{"formula": "monoclinic hafnium(IV) oxide", "case": "H interstitial, charge 0, spin 1/2, about C1 symmetry, nucleus: O with 1 H at 1.80 Å and 3 Hf at 2.07 to 2.15 Å, 1.8 Å from the atom with the most spin", "xc": "r2SCAN on HSE06 geometries", "remark": "this charge is never the stable one; in a test radical the isotropic part was over 25% off the all-electron value", "¹⁷O A_iso [MHz]": -81.1, "anisotropic ¹⁷O hyperfine coupling constant b (A∥ = a + 2b) [MHz]": -23.8}
{"formula": "α-quartz SiO2", "sg": "P3221", "case": "vacancy of O next to interstitial H, charge 0, spin 1/2, about C1 symmetry, nucleus: O with 2 Si at 1.61 Å, 2.94 Å from the atom with the most spin", "xc": "PBEsol on HSE06 geometries", "remark": "this charge is never the stable one", "¹⁷O A_iso [MHz]": -60.6, "anisotropic ¹⁷O hyperfine coupling constant b (A∥ = a + 2b) [MHz]": -7.08, "¹⁷O CQ [MHz]": -5.26, "atomic spin population (Voronoi partitioning) [electrons]": 0.083}
{"formula": "ordered Hf0.5Zr0.5O2", "sg": "Pc", "case": "vacancy–C complex (V_O–C_O), polar orthorhombic phase, Hf and Zr in alternate (001) planes, charge +3, spin 1/2, on the O site with 1 Hf and 2 Zr at a mean 2.11 Å and the O site with 2 Hf and 1 Zr at a mean 2.11 Å, about C1 symmetry, nucleus: O with 2 Hf at 2.13 to 2.28 Å and 2 Zr at 2.16 to 2.22 Å, 2.69 Å from the atom with the most spin", "xc": "HSE", "¹⁷O A_iso [MHz]": -6.18, "anisotropic ¹⁷O hyperfine coupling constant b (A∥ = a + 2b) [MHz]": -5.57, "¹⁷O CQ [MHz]": -0.69, "EFG asymmetry parameter η": 0.54, "atomic spin population (Voronoi partitioning) [electrons]": 0.038, "integrated s spin density inside the atomic PAW sphere [electrons]": 0.001}
{"formula": "c-diindium trioxide", "case": "N atom occupying an O lattice site, charge +3, spin 1, about C1 symmetry, nucleus: O with 4 In at 2.06 to 2.30 Å, 3.22 Å from the atom with the most spin", "xc": "DD-PBE0 on HSE06 geometries", "¹⁷O A_iso [MHz]": -2.02, "anisotropic ¹⁷O hyperfine coupling constant b (A∥ = a + 2b) [MHz]": -2.07, "¹⁷O CQ [MHz]": -1.67, "atomic spin population (Voronoi partitioning) [electrons]": 0.022}
{"formula": "indium gallium zinc oxide", "sg": "P2/m", "case": "vacancy–Ga complex (V_Zn–Ga_Zn), Ga and Zn ordered in rows, charge 0, spin 1/2, about Cs symmetry, nucleus: O with 1 Zn at 2.02 Å and 3 In at 2.15 to 2.19 Å, 2.71 Å from the atom with the most spin", "xc": "PBEsol on HSE06 geometries", "remark": "this charge is never the stable one", "¹⁷O A_iso [MHz]": 1.83, "anisotropic ¹⁷O hyperfine coupling constant b (A∥ = a + 2b) [MHz]": -10.6, "atomic spin population (Voronoi partitioning) [electrons]": 0.063}
{"formula": "alpha-aluminum(III) oxide", "case": "Zn atom occupying an Al lattice site, charge +1, spin 1, about C3 symmetry, nucleus: O with 4 Al at 1.86 to 1.99 Å, 3.81 Å from the atom with the most spin, mean of 3 alike", "xc": "DD-PBE0 on HSE06 geometries", "¹⁷O A_iso [MHz]": -1.44, "anisotropic ¹⁷O hyperfine coupling constant b (A∥ = a + 2b) [MHz]": -1.38, "¹⁷O CQ [MHz]": 2.33, "atomic spin population (Voronoi partitioning) [electrons]": 0.015}
{"formula": "β-trisilicon tetranitride", "case": "P–O complex (P_Si–O_N), charge -1, spin 1/2, on the N site with 3 Si at a mean 1.73 Å, about C1 symmetry, nucleus: O with 2 Si at 1.63 Å, part of the defect, 3.57 Å from the atom with the most spin", "xc": "HSE", "remark": "this charge is never the stable one", "¹⁷O A_iso [MHz]": -0.73, "anisotropic ¹⁷O hyperfine coupling constant b (A∥ = a + 2b) [MHz]": -0.20, "¹⁷O CQ [MHz]": -5.71, "EFG asymmetry parameter η": 0.12, "atomic spin population (Voronoi partitioning) [electrons]": 0.001}
{"formula": "magnesium monoxide", "case": "vacancy–vacancy complex (V_O–V_O), charge +1, spin 1/2, about D2h symmetry, nucleus: O with 6 Mg at 2.09 to 2.13 Å, 2.09 Å from the atom with the most spin, mean of 8 alike", "xc": "DD-PBE0 on HSE06 geometries", "¹⁷O A_iso [MHz]": -9.62, "anisotropic ¹⁷O hyperfine coupling constant b (A∥ = a + 2b) [MHz]": -2.24, "¹⁷O CQ [MHz]": -0.46, "atomic spin population (Voronoi partitioning) [electrons]": 0.014}
{"formula": "monoclinic ZrO2", "sg": "P21/c", "case": "Sb on Zr's site, charge 0, spin 1/2, about C1 symmetry, nucleus: O with 1 Sb at 2.04 Å and 2 Zr at 2.09 to 2.17 Å, 2.04 Å from the atom with the most spin", "xc": "PBEsol on HSE06 geometries", "remark": "this charge is never the stable one", "¹⁷O A_iso [MHz]": -55.7, "anisotropic ¹⁷O hyperfine coupling constant b (A∥ = a + 2b) [MHz]": -13.0, "¹⁷O CQ [MHz]": -4.33, "atomic spin population (Voronoi partitioning) [electrons]": 0.085}